Simulation summary

- alpha-Ga2O3 (R-3c), Mg on Ga's site, charge +1: HSE06 hybrid DFT separation between magnesium and its 4th closest neighboring oxygen atom 1.99 angstrom, k_stretch(Mg–O) for the 4th nearest O 4.9 eV/Å², separation between magnesium and its 5th closest neighboring oxygen atom 2.11 angstrom, k_stretch(Mg–O) for the 5th nearest O 2.1 eV/Å², separation between magnesium and its 6th closest neighboring oxygen atom 2.22 angstrom, k_stretch(Mg–O) for the 6th nearest O -0.3 eV/Å²